A surface Hf atom (bonded to 6 O, and to O of the adsorbate; 1.8 Å below the adsorbate-free surface's top heavy atom; one of 2 alike) beside the adsorbed product of the step OH* + MeSO3H → O3SMe* + H2O on hydroxylated monoclinic HfO2 (-111) facet with 2.3 terminal OH and 2.3 μ-OH groups per nm² (coverage 0.76 per nm²) was studied in HSE06 ΔSCF on r2SCAN+rVV10 geometries (remark: its lab check passed, but had no case like this; the product may have lower forms; less sure for a transition metal in a compound), where its Hf 4f7/2 core-level shift with respect to the substrate line equals 0.15 eV.